Calculated properties

| Crystal | Space group | Method | Result |
|---|---|---|---|
| Ca₁₁Ga₇ | #225 | r2SCAN | states at the Fermi level per eV per atom of its element (Ca 3d) 0.30; states at the Fermi level per eV per atom of its element (Ga 4s) 0.019; states at the Fermi level per eV per atom of its element (Ga 4p) 0.64 |
| Mn₂Pt₅Ge | #55 | r2SCAN | states at the Fermi level per eV per atom of its element (Mn 3d) 0.084; states at the Fermi level per eV per atom of its element (Pt 5d) 0.11; states at the Fermi level per eV per atom of its element (Ge 4s) 0.028; states at the Fermi level per eV per atom of its element (Ge 4p) 0.16 |
| LaYZn₂Ga₂ | #164 | r2SCAN | states at the Fermi level per eV per atom of its element (La 5d) 1.04; states at the Fermi level per eV per atom of its element (La 4f) 0.051; states at the Fermi level per eV per atom of its element (Y 4d) 0.77; states at the Fermi level per eV per atom of its element (Zn 3d) 0.017; states at the Fermi level per eV per atom of its element (Ga 4s) 0.006; states at the Fermi level per eV per atom of its element (Ga 4p) 0.28 |
| CaZrCo4P4 | P4/mmm | r2SCAN | states at the Fermi level per eV per atom of its element (Ca 3d) 0.15; states at the Fermi level per eV per atom of its element (Zr 4d) 0.48; states at the Fermi level per eV per atom of its element (Co 3d) 0.40; states at the Fermi level per eV per atom of its element (P 3p) 0.13 |
| FeCo₃ | #139 | r2SCAN | states at the Fermi level per eV per atom of its element (Fe 3d) 0.39; states at the Fermi level per eV per atom of its element (Co 3d) 0.52 |
| ScHf2Pt3 | Pmmn | r2SCAN | states at the Fermi level per eV per atom of its element (Sc 3d) 0.56; states at the Fermi level per eV per atom of its element (Hf 5d) 0.59; states at the Fermi level per eV per atom of its element (Pt 5d) 0.19 |
| Ba₂Pt₄BiSb₃ | #115 | r2SCAN+rVV10 | states at the Fermi level per eV per atom of its element (Ba 5d) 0.43; states at the Fermi level per eV per atom of its element (Pt 5d) 0.35; states at the Fermi level per eV per atom of its element (Bi 6s) 0.047; states at the Fermi level per eV per atom of its element (Bi 6p) 0.38; states at the Fermi level per eV per atom of its element (Sb 5s) 0.056; states at the Fermi level per eV per atom of its element (Sb 5p) 0.48 |
| HfFe₈Al₃ | #156 | r2SCAN | states at the Fermi level per eV per atom of its element (Hf 5d) 0.33; states at the Fermi level per eV per atom of its element (Fe 3d) 0.52; states at the Fermi level per eV per atom of its element (Al 3p) 0.20 |
| C₁₀H₁₀AuN₂O₂S₈ | #14 | r2SCAN+rVV10 | states at the Fermi level per eV per atom of its element (N 2p) 0.059; states at the Fermi level per eV per atom of its element (H 1s) 0.002; states at the Fermi level per eV per atom of its element (Au 5d) 0.085; states at the Fermi level per eV per atom of its element (C 2p) 0.12; states at the Fermi level per eV per atom of its element (O 2p) 0.012; states at the Fermi level per eV per atom of its element (S 3p) 0.33 |
| LaMgAg₂ | #225 | r2SCAN | states at the Fermi level per eV per atom of its element (La 5d) 2.61; states at the Fermi level per eV per atom of its element (La 4f) 0.15; states at the Fermi level per eV per atom of its element (Ag 4d) 0.088 |
| CaZr₂H₇ | #107 | r2SCAN | states at the Fermi level per eV per atom of its element (Ca 3d) 0.039; states at the Fermi level per eV per atom of its element (Zr 4d) 0.27; states at the Fermi level per eV per atom of its element (H 1s) 0.002 |
| CuZn₂SnSe₄ | #121 | r2SCAN+rVV10 | states at the Fermi level per eV per atom of its element (Cu 3d) 0.20; states at the Fermi level per eV per atom of its element (Zn 3d) 0.008; states at the Fermi level per eV per atom of its element (Sn 5s) 0.72; states at the Fermi level per eV per atom of its element (Sn 5p) 0.049; states at the Fermi level per eV per atom of its element (Se 4p) 0.45 |
| Ir₂ZnAl₈ | #12 | r2SCAN | states at the Fermi level per eV per atom of its element (Ir 5d) 0.16; states at the Fermi level per eV per atom of its element (Zn 3d) 0.015; states at the Fermi level per eV per atom of its element (Al 3p) 0.19 |
| Ba₂Ag₃AlSn₄ | #115 | r2SCAN | states at the Fermi level per eV per atom of its element (Ba 5d) 0.40; states at the Fermi level per eV per atom of its element (Ag 4d) 0.085; states at the Fermi level per eV per atom of its element (Al 3p) 0.12; states at the Fermi level per eV per atom of its element (Sn 5s) 0.048; states at the Fermi level per eV per atom of its element (Sn 5p) 0.59 |
| ScHf₂Ir₉ | #123 | r2SCAN | states at the Fermi level per eV per atom of its element (Sc 3d) 0.54; states at the Fermi level per eV per atom of its element (Hf 5d) 0.48; states at the Fermi level per eV per atom of its element (Ir 5d) 0.84 |
| Pd₃Ag₂Au | #11 | r2SCAN | states at the Fermi level per eV per atom of its element (Pd 4d) 0.69; states at the Fermi level per eV per atom of its element (Ag 4d) 0.074; states at the Fermi level per eV per atom of its element (Au 5d) 0.14 |